{"compound": "Ca3NaSb2H", "space_group": "Immm, #71", "method": "r2SCAN+rVV10", "electron density of states mass [m_e]": 1.2, "effective density of conduction states at 300 K [per cm³]": 3.1e+19, "distance to the next conduction band [eV]": 0.12, "hole mass [m_e]": 0.47, "hole density of states mass [m_e]": 1.0, "effective density of valence states at 300 K [per cm³]": 2.6e+19}